polar Pca2₁ phase of ZrO2 with 6.25 cat.% Si, (001) thin film, in-plane biaxial strain -3%, one Zr30Si2O64 quasirandom supercell, homogeneous ferroelectric switching along the Pbcm path in which O²⁻ penetrates the cation planes by LDA (remark: the same calculation in r2SCAN+rVV10 missed its lab check; real films switch at far lower fields) -> intrinsic Ec from the steepest slope of the path (forward) 23.3 MV/cm, backward intrinsic coercive field (maximum-slope estimate from the switching path) 21.7 MV/cm
amorphous HfO2 surface bearing 6.7 OH groups per nm², reaction C5H7O2* + H2 → Hacac + H* at a full inhibitor layer of acetylacetone (enol) (bound by Hacac + OH* → C5H7O2* + H2O; 3.3 per nm²), 1.19 nm² of surface per supercell by optB88-vdW//r2SCAN+rVV10 (remark: r2SCAN+rVV10 missed its lab check on layers' densities and losses; one patch of a glass that a learned potential made) -> reaction energy from the separated reactants to the separated products 2.56 eV
monoclinic (P21/c) ZrO2 with Nb on 12.5% of the cation sites and compensating vacancies on 3.12% of the cation sites, stress-free, one quasi-random Zr27Nb4O64 cell by r2SCAN+rVV10 (remark: not checked against measurements) -> VRH bulk modulus 160 GPa, GH 88 GPa
anatase TiO2 co-doped with 1 Sr and 2 Ta on Ti sites per 8 formula units, lowest-energy arrangement identified, zero stress, space group P1, ideal anatase setting with a ≤ b, monodomain, clamped (constant-strain) response at 0 K by r2SCAN+rVV10 with PBEsol's Born charges and ε∞ (remark: this method missed its lab check; the cell is polar, so this may be a frozen ferroelectric's response) -> isotropic average of the static dielectric tensor 38.2, εs along a 32.7, total (electronic + ionic) dielectric constant along b 57.8, static dielectric tensor component εcc 24.0
amorphous InGaZnO_x (In/Ga/Zn molar ratio 2/1/1), O atom (bonded to 3 In and 1 Zn; 2.99 Å from the defect) at interstitial H (charge -1; as H on metal; nearest metals Ga at 1.8 Å, In at 2.1 Å, Zn at 2.6 Å, Zn at 2.7 Å and In at 3.0 Å) by r2SCAN (remark: such values missed their lab check; a learned potential made the glass; usually not the lowest form at this charge) -> nuclear quadrupole coupling constant C_Q of ¹⁷O -1.89 MHz, EFG asymmetry parameter η 0.43
clean Ru(0001) surface, reaction [C5H14NSi]* + HfCl4 → Cl* + [C5H14NSi]HfCl3* at a full inhibitor layer of (dimethylamino)trimethylsilane (bound by SiMe3(NMe2) → SiC5H14N* + ½ H2; 1.9 per nm²), 1.57 nm² of surface per supercell by r2SCAN+rVV10 -> r‡(Hf–N) for the reacting atoms 2.19 Å, r‡(Hf–Cl) for the reacting atoms 3.58 Å, r‡(Cl–Ru) for the reacting atoms 2.52 Å
the aqueous reaction Si(CH3)3(NHSiH3) + HF → SiF(CH3)3 + SiH3(NH2), undissociated molecules at 1 mol/L in pure water, no explicit solvent by LC-ωPBE-D3(BJ)/SMD//B3LYP-D4 (remark: checked against only a few measurements; the continuum hydrates HF too weakly) -> ΔG of reaction (25 °C) -78.2 kJ mol⁻¹
the reaction MoCl5(g) + 13/4 SiH3N(CH3)2(g) → MoSi2(s) + 5/4 SiCl4(g) + 13/4 CH3NCH2(g) + 13/2 H2(g) by r2SCAN+rVV10//rev-vdW-DF2 (remark: this method missed its lab check, putting depositions too far uphill) -> electronic contribution to the reaction energy 0.10 eV, free energy change of the reaction at 200 °C, 1 bar of each gas -4.32 eV, free energy change of the reaction at 300 °C, 1 bar of each gas -5.08 eV, free energy change of the reaction at 400 °C, 1 bar of each gas -5.85 eV
gaseous ReO3(NH2), name: amidotrioxorhenium by ωB97M-V without VV10//ωB97X-D3(BJ) -> electric dipole moment 4.13 D
H3PO4-mediated Si–O bond hydrolysis in Si(OSiH3)2(OCH3)–OSiH3 (SiO2 cluster model) in water, associative pathway, 3 additional explicit waters, etchant concentration 1 mol/L by ωB97M-V/C-PCM//B3LYP-D4 (remark: this method missed its lab check) -> ΔG of the reactant complex vs. separated reactants (25 °C) 21.6 kJ mol⁻¹, ΔG‡(TS1) vs. separated reactants (Si–O formation, 25 °C) 77.6 kJ mol⁻¹, Gibbs energy change from the separated reactants to the first intermediate (adduct) at 25 °C 78.6 kJ mol⁻¹, Gibbs free energy change from the isolated reactants to the second transition state (hydrogen transfer) at 25 °C 106.3 kJ mol⁻¹, G(INT2, adduct) − G(separated reactants) at 25 °C 105.4 kJ mol⁻¹, ΔG‡ for H transfer via TS3 measured from the separated reactants at 25 °C 114.2 kJ mol⁻¹
Al(C2H5)2* + CoCl2* → Al(C2H5)2Cl* + CoCl* step on the (110) surface of CoAl with mixed Al/Co termination by RPBE//rev-vdW-DF2 (remark: the saddle has no imaginary mode on a rigid slab; close to its periodic image, so may depend on the cell's size; the saddle is only one stage's, and another may be higher; the barrier may be too low, as DFT didn't follow the whole path; DFT didn't follow the whole path) -> reaction barrier referenced to the separately adsorbed reactants 0.39 eV
adlayer of Me-amd on Si-terminated CoSi2(111), 1.49 nm² cell, Me-amd: N,N'-dimethylacetamidinate by RPBE//rev-vdW-DF2 (remark: not checked against measurements; the surface itself rearranges; the thin slab's top layer has slid) -> ΔEf per adsorbate at θ = 4.0 nm⁻² (ref. CH4(g), NH3(g), H2(g)) 6.27 eV
non-crystalline Ga2O3, Ga atom (neighbours O at 1.85, 1.89 and 1.93 Å; H at 1.69 and 1.81 Å; nearest metal Ga at 3.15 Å; 1.57 Å from the defect) at an O vacancy holding two H (charge 0; as two H on metals; the missing O was bonded to 3 Ga; nearest metals Ga at 1.6 Å, Ga at 1.8 Å, Ga at 2.7 Å, Ga at 2.8 Å and Ga at 3.4 Å) by LAK on r2SCAN geometries (remark: such values missed their lab check; a learned potential made the glass) -> ⁷¹Ga C_Q -13.7 MHz, EFG asymmetry parameter η 0.28
amorphous InGaZnO_x (In/Ga/Zn molar ratio 1/3/6), Ga atom (bonded to 4 O; 3.20 Å from the defect) at interstitial H (charge -1; as a hydroxyl; nearest metals Ga at 2.3 Å, Zn at 2.4 Å, Zn at 2.7 Å, Zn at 2.8 Å and In at 3.0 Å) by r2SCAN (remark: not checked against measurements; a learned potential made the glass; metals trap two of the electrons, and in HSE06 such forms are almost never as stable as charge +1; without the cell's charged background, about 0.2 eV higher per unit of positive charge; with the core hole its sign may differ) -> initial-state Ga 1s core-level shift (CLS) from the mean Ga binding energy in the defect-free film 0.33 eV, initial-state Ga 1s core-level binding energy shift relative to the same atom in the defect-free structure 0.22 eV
aqueous [LaCl(OH)(H2O)7]⁺, capped square antiprismatic, singlet by B3LYP-D4/C-PCM with no outer waters -> highest harmonic frequency 3840 1/cm
clean TiN(100), reaction BuNH2 → C4H10N* + H* (by C-H scission, on the surface's metal atoms; BuNH2 = butylamine), 1.16 nm² of surface per supercell by r2SCAN+rVV10 -> C–H separation at the saddle point for the bond that breaks 1.68 Å, lower limit on the imaginary-mode wavenumber at the TS 911 1/cm, ΔZPE‡ relative to the separated reactants -0.13 eV
amorphous InGaZnO_x (In/Ga/Zn molar ratio 3/1/2), O atom (bonded to 1 In, 1 Ga and 1 Zn; 2.99 Å from the defect) at interstitial H (charge -1; as H on metal; nearest metals Ga at 1.6 Å, In at 2.2 Å, Zn at 3.2 Å, Zn at 3.3 Å and Zn at 3.3 Å) by HSE06 on r2SCAN geometries (remark: such values missed their lab check; a learned potential made the glass; usually not the lowest form at this charge) -> nuclear quadrupole coupling constant C_Q of ¹⁷O 4.04 MHz
amorphous In-Ga-O with In:Ga = 3:1, O atom (bonded to 1 In and 2 Ga; 3.00 Å from the defect) at an O vacancy (charge +2; the missing O was bonded to 3 In and 1 Ga; nearest metals Ga at 1.9 Å, In at 2.3 Å, In at 2.5 Å, In at 2.5 Å and In at 3.4 Å) by HSE06 on r2SCAN geometries (remark: such values missed their lab check; a learned potential made the glass; includes a lasting rearrangement of the glass) -> nuclear quadrupole coupling constant C_Q of ¹⁷O 6.27 MHz
gaseous PdMe2⁻, doublet, anion of: dimethylpalladium by ωB97X-D3(BJ) -> zero-point energy 1.829 eV
one Au atom on free-standing pristine monolayer 1T-PtS2 by HSE06+rVV10 on r2SCAN+rVV10 geometries (remark: not checked against measurements) -> out-of-plane migration barrier through the layer from the landing site 2.96 eV
bare α-quartz SiO2(0001), closed by siloxane bridges, band of the Hf-O stretch of O bonded to Hf and Si (mixed with the Si-O stretch of O bonded to Hf and Si; one mode per cell) at the reacting site after the step Hf(NEtMe)4 → Hf(NEtMe)3* + NEtMe*, 1.4 nm² cell by r2SCAN+rVV10 (remark: not checked against measurements; the product may have lower forms) -> infrared intensity I⊥ (per cell, field perpendicular to the surface plane) 190 km/mol
H2* → 2 H* on the Si-terminated (110) surface of Mo3Si by rev-vdW-DF2 (remark: not checked against measurements) -> reaction energy E_rxn, non-interacting separate adsorbates 0.20 eV
isolated system of one neutral gallium atom and one neutral zirconium atom, lowest-lying state found, classical elastic scattering, repulsive part of the interaction, vs. relative kinetic energy by scalar-relativistic Hartree-Fock (remark: not checked against measurements) -> momentum-transport cross section for collisions at 100 eV 4.37 Å², momentum-transport cross section for collisions at 300 eV 2.63 Å², momentum-transport cross section for collisions at 1000 eV 1.42 Å², momentum-transport cross section for collisions at 3000 eV 0.761 Å²
amorphous Ta2O5 with 4.7 OH per nm², reaction O-H* + HfCl4 → O-HfCl3* + HCl at a full inhibitor layer of aniline (bound by aniline + OH* → C6H6N* + H2O; 3.9 per nm²), less one molecule per cell,, 1.27 nm² cell, gas at 10 Pa by transition-state theory on r2SCAN+rVV10 (remark: not checked against measurements; one patch of a glass that a learned potential made; the slab has a lower form; with estimated vibrations) -> Arrhenius activation energy of the reaction from the adsorbed state at 250 °C 0.86 eV, log10 of the frequency factor for reaction of the adsorbed molecule in s⁻¹ at 250 °C 13.1, common logarithm of the forward reaction rate coefficient (per second, from the adsorbed state) at 250 °C 4.8, log10 kr (reverse reaction, kr in s⁻¹) at 250 °C 8.6, log10 of the reaction probability per surface collision at 250 °C -2.0